DFT results

| compound | system | functional | remark | result |
|---|---|---|---|---|
| bare Ta(110) | etch step XeF2(g) → F (on 3 Ta) + XeF (on 3 Ta) (XeF2 breaking its Xe-F bond), 1.23 nm² cell | r²SCAN+rVV10 | - | ZPVE correction to ΔE_rxn (product relative to separated reactants) 0.00 eV |
| FSG dielectric (SiOF) with [F] = 7 at.% (Si₃₆F₈O₆₈) | reaction Si-F + HF → Si-F + HF of one molecule with one Si-F bond, for one reaction site picked to give a low-energy product, where F bonded to 1 Si is displaced from Si bonded to 1 F and 3 O, breaking a 1.59 Å bond | r²SCAN+rVV10 | the glass is a bond-switching model; an exchange, so it measures only a rearrangement of the glass | zero-point energy correction to the energy of reaction (from the gas-phase molecule and the empty glass, with the by-product released as free gas) 0.00 eV |
| hydrogen-passivated Si₀.₅Ge₀.₅(100)-2×1 surface with a single H bonded to every dimer atom | etch step F2(g) → F (on the site's neighbour Ge) + F (on the site's neighbour Ge), with the surface's Ge-Ge parted (the first reaction of F2 near the Si-Ge back bond of (*Ge)(*GeH)(*Si)SiH), at a site with one Si that starts bonded to H at 1.49, Si at 2.36, Ge at 2.40 and Ge at 2.45 Å, 1.22 nm² cell | r²SCAN+rVV10 | one random arrangement of the alloy | ZPE correction to ΔE_rxn (product relative to separated reactants) 0.03 eV |
| fluorinated monoclinic HfO2(-111), with 18.3 F per nm² | ligand transfer F* + SiHCl(CH3)2 → Cl* + SiHF(CH3)2, which hands Cl to a top Hf atom (originally bonded to 5 F and 3 O), 1.31 nm² cell | r²SCAN+rVV10 | the ligand ends on another atom; the starting site has a lower form; the surface is metastable, as it has a lower form | zero-point energy correction to the reaction energy, from separated reactants to separated products 0.00 eV |
| Mo(110) with 3.6 F per nm² on its terrace | etch step *MoOF3 + *F → MoOF4(g) (the Mo is an adatom, and takes F from the terrace), 1.12 nm² cell | r²SCAN+rVV10 | other bonds change too | ΔZPE of reaction with the products at infinite separation 0.03 eV |
| otherwise H-passivated Ge(110) surface | reaction SiH3* + H* → SiH2* + H2(g) (elimination from an adsorbed fragment; the group's H leaves with the other site's H) at two bonded surface atoms (Ge-SiH3 and Ge-H), lateral cell area of 1.36 nm² | r²SCAN+rVV10 | other bonds change too | ΔZPE of reaction (to separated products) -0.13 eV |
| NiAl(110) surface carrying 6.5 Cl atoms per nm² on its terrace | etch step *NiCl + *Cl → NiCl2(g) (the Ni is an adatom, and takes Cl from the terrace), A = 0.92 nm² per surface cell | r²SCAN+rVV10 | the open-shell product is less sure | ΔZPE of reaction with the products at infinite separation -0.03 eV |
| otherwise clean Si(001)-2×1 | reaction CH2CH(CH3)2* → H* + CH2C(CH3)2(g) (β-hydride elimination; the group's β H atom goes to a surface Si atom that is two bonds from its site) at the two atoms of one dimer (Si-CH2CH(CH3)2 and Si-H), 2.36 nm² cell | r²SCAN+rVV10 | a state with two lone dangling bonds may have a lower, spin-polarized form | ΔZPE of reaction (to separated products) -0.12 eV |
| adsorbate-free Re(0001) | etch step HBr(g) → Br (on 3 Re) + H (on 3 Re) (HBr breaking its H-Br bond), A = 1.05 nm² per surface cell | r²SCAN+rVV10 | - | ZPVE correction to ΔE_rxn (product relative to separated reactants) 0.05 eV |
| hydrogenated amorphous SiCN with 21 atomic percent hydrogen (simulated as Si₄₆N₃₂C₂₆H₂₈) | reaction Si-N + HF → Si-F + H-N of one molecule with one Si-N bond, one representative bond, length 1.73 Å, reacting Si center with 2 N and 2 C neighbors, departing N with 3 Si at 121° and 122° relative to the bond | r²SCAN+rVV10 | the glass is a bond-switching model; this glass's gap and easiest reactions may be those of defects; the attacked bond doesn't fully break | zero-point vibrational energy correction to the reaction energy (isolated molecule and bare glass as reactants) 0.12 eV |
| clean (111) surface of Rh | reaction B2H6 → H* + B2H5* (dissociative adsorption), lateral cell area of 0.99 nm² | r²SCAN+rVV10 | other bonds change too; r2SCAN+rVV10's magnetism here may be an artefact | ZPE(product) − ZPE(separated reactants) -0.17 eV |
| Hf₂Si₂O₅N₂ (amorphous) | reaction Hf-N + HF → Hf-F + H-N of one molecule with one Hf-N bond, attack at the Hf of one HfO3N4 unit, 2.21 Å bond picked for low saddle-point energy, leaving N attached to 2 Si and 2 Hf at 94°, 94° and 142° to this bond | r²SCAN+rVV10 | a learned potential made the glass; other bonds change too; the molecule splits at another bond first; the attacked bond doesn't fully break | zero-point vibrational energy correction to the reaction energy (isolated molecule and bare glass as reactants) 0.12 eV |
| clean silicon (001) 2×1 surface under an equibiaxial in-plane strain of −1.5% | reaction Sn (second layer) + Si (top layer) → Sn (top layer) + Si (second layer) (direct exchange between the top two layers; the two bonded atoms swap places directly, with no adatom or vacancy to help), lateral cell area of 2.29 nm² | r²SCAN+rVV10 | a bare dimer is flat rather than buckled in some state | ZPE correction to the reaction energy 0.01 eV |
| clean GaAs(001)-c(4×4)α surface | reaction In(CH3)3(g) → In(CH3)2* + CH3* (dissociative adsorption; In(CH3)2 goes to the As atom and CH3 to the Ga atom) at the two atoms of one dimer (bare Ga and bare As), middle dimer in its block, cell area 1.28 nm² | r²SCAN+rVV10 | - | ZPE(product) − ZPE(separated reactants) 0.08 eV |
| NiCl2(10-14) | ligand transfer Cl* + Zn(C2H5)2 → C2H5* + ZnCl(C2H5), which hands C2H5 to a top Ni atom (originally bonded to 5 Cl), 1.44 nm² cell | r²SCAN+rVV10 | its electronic state is in doubt | zero-point energy correction to the reaction energy, from separated reactants to separated products 0.01 eV |
| otherwise bare Si(001)-2×1 surface with a full top layer of Ge atoms | reaction Sn (adatom) + Ge (top layer) → Sn (top layer) + Ge (adatom) (an adatom's exchange into the top layer), lateral cell area of 2.36 nm² | r²SCAN+rVV10 | - | ZPE correction to the reaction energy 0.00 eV |
| β-Si3N4(0001) with 6.0 NH2 and 6.0 NH per nm² | etch step F2(g) → 2 F (near the surface, with no covalent bond to it), with none of the surface's bonds parted (the first reaction of F2 near the Si-N back bond of (*N)2SiF2; once the site has reacted with 1 HF; the site also has a dative bond to *NH2), 1.50 nm² cell | r²SCAN+rVV10 | its electronic state is in doubt | ZPVE correction to ΔE_rxn (product relative to separated reactants) -0.04 eV |
| bare GaN(10-10) | etch step (*N)2(*NCl)GaCl → the surface without it + GaCl(g) (GaCl leaving; once the site has reacted with 1 Cl2), 0.99 nm² cell | r²SCAN+rVV10 | - | zero-point correction to the reaction energy (to the separated products) -0.11 eV |
| α-cristobalite SiO₂(101) surface with a single-silanol density of 4.9 nm⁻² | reaction O-Sn(NMe2)3* → O-Sn(NMe2)(NMeCH2)* + HNMe2 (hydrogen transfer between ligands; following O-H* + Sn(NMe2)4 → O-Sn(NMe2)3* + HNMe2; the grafted Sn is bonded to one O of the surface), lateral cell area of 1.63 nm² | r²SCAN+rVV10 | other bonds change too | ΔZPE of reaction (to separated products) 0.02 eV |
| pristine anatase TiO₂(001) | etch step *Ti + *OH + HF(g) → *Ti-F + H2O(g) (HF turning OH into H2O; once the site has reacted with 1 HF), A = 1.28 nm² per surface cell | r²SCAN+rVV10 | - | zero-point energy correction to the reaction energy, from separated reactants to separated products 0.01 eV |
| RuAl(110) surface carrying 9.0 F atoms per nm² on its terrace | etch step *AlF + *F → AlF2(g) (the Al is an adatom, and takes F from the terrace), A = 1.00 nm² per surface cell | r²SCAN+rVV10 | its electronic state is in doubt; r2SCAN+rVV10's magnetism here may be an artefact; the open-shell product is less sure | ΔZPE of reaction with the products at infinite separation -0.04 eV |
| HfAl₂O₅ (amorphous) | reaction Al-O + H2O → Al-OH + H-O of one molecule with one Al-O bond, at one representative 1.96 Å Al–O bond, attacked Al coordinated by 6 O, leaving O by 4 Al at 92°, 102° and 166° to that bond | r²SCAN+rVV10 | a learned potential made the glass; other bonds change too; the molecule falls apart with no barrier | zero-point vibrational energy correction to the reaction energy (isolated molecule and bare glass as reactants) 0.17 eV |
| Al₂SiO₅ (amorphous) | reaction Si-O + NH3 → Si-NH2 + H-O of one molecule with one Si-O bond, at a representative 1.61 Å Si–O bond, attacked Si coordinated by 4 O, leaving O by 1 Si and 1 Al, Si–O–Al angle 150° | r²SCAN+rVV10 | a learned potential made the glass; other bonds change too; the attacked bond doesn't fully break | zero-point vibrational energy correction to the reaction energy (isolated molecule and bare glass as reactants) 0.15 eV |
| Zn₂SiO₄ (amorphous) | reaction Si-O + H2O → Si-OH + H-O of one molecule with one Si-O bond, at one 1.59 Å bond selected for low product energy, attacked Si coordinated by 4 O, leaving O by 1 Si and 1 Zn, Si–O–Zn angle 145° | r²SCAN+rVV10 | a learned potential made the glass; other bonds change too; the molecule splits at another bond first | zero-point vibrational energy correction to the reaction energy (isolated molecule and bare glass as reactants) 0.12 eV |